DFT results

| crystal | space group | system | functional | remark | result |
|---|---|---|---|---|---|
| Hg1 O6 Si2 Zn1 | P3m1, no. 156 | - | MACE-MPA-0 (machine-learned potential) | - | elastic constant C11 -3694 GPa; elastic constant C12 4026 GPa; elastic constant C13 129.6 GPa; elastic constant C33 331.2 GPa; elastic constant C44 -17.61 GPa |
| Ta | Fm-3m, no. 225 | - | GGA-PBEsol | doubtful: the cell is unstable against strain in DFT | elastic constant C11 102.2 GPa; elastic constant C12 253.8 GPa; elastic constant C44 51.94 GPa |
| H5 In1 Na2 | P4/mmm, no. 123 | - | GGA-PBEsol | doubtful: the cell is unstable against strain in DFT | elastic constant C11 37.52 GPa; elastic constant C12 0.91 GPa; elastic constant C13 9.02 GPa; elastic constant C33 76.17 GPa; elastic constant C44 -10.59 GPa |
| Ag1 Cu2 P1 Se4 | P-42m, no. 111 | at the lattice parameters of AgCu2VSe4 | MACE-MPA-0 (machine-learned potential) | - | elastic constant C11 26.53 GPa; elastic constant C12 14.98 GPa; elastic constant C13 14.96 GPa; elastic constant C33 38.37 GPa; elastic constant C44 -3.38 GPa |
| Ag1 Ru1 | Pm-3m, no. 221 | - | PET-OMAD-S (machine-learned potential) | doubtful: the cell is unstable against strain in DFT | elastic constant C11 165.3 GPa; elastic constant C12 211.0 GPa; elastic constant C44 157.2 GPa |
| LaO2 | Fm-3m | - | r2SCAN meta-GGA | doubtful: the cell is unstable against strain in DFT | elastic constant C11 112.5 GPa; elastic constant C12 126.5 GPa; elastic constant C44 50.56 GPa |
| Ag1 Al3 Ti1 | P3m1, no. 156 | - | EAM (force field) | - | elastic constant C11 55.99 GPa; elastic constant C12 80.35 GPa; elastic constant C13 49.82 GPa; elastic constant C33 117.5 GPa; elastic constant C44 -10.35 GPa |
| Al6 B1 N6 Sb1 | R3m, no. 160 | - | MACE-MPA-0 (machine-learned potential) | - | elastic constant C11 145.9 GPa; elastic constant C12 229.9 GPa; elastic constant C13 73.19 GPa; elastic constant C33 230.2 GPa; elastic constant C44 25.56 GPa |
| NiAgPd2In2 | P3m1 | - | PET-OMat-S (machine-learned potential) | - | elastic constant C11 179.3 GPa; elastic constant C12 104.4 GPa; elastic constant C13 77.00 GPa; elastic constant C33 189.3 GPa; elastic constant C44 14.41 GPa |
| Ag1 Ga1 Se2 | P42/m, no. 84 | at the lattice parameters of AgAlSe2 | SevenNet-0 (machine-learned potential) | - | elastic constant C11 9.32 GPa; elastic constant C12 -3.37 GPa; elastic constant C13 -0.82 GPa; elastic constant C33 24.44 GPa; elastic constant C44 -3.42 GPa |
| InGa2BN4 | R3m | - | r2SCAN meta-GGA | doubtful: the cell is unstable against strain in DFT | elastic constant C11 -1691 GPa; elastic constant C12 2114 GPa; elastic constant C13 103.6 GPa; elastic constant C33 484.5 GPa; elastic constant C44 -34.07 GPa |
| Ag1 Rh1 Sn1 Ti1 | F-43m, no. 216 | - | MACE-MPA-0 (machine-learned potential) | doubtful: the cell is unstable against strain in DFT | elastic constant C11 134.9 GPa; elastic constant C12 150.8 GPa; elastic constant C44 42.95 GPa |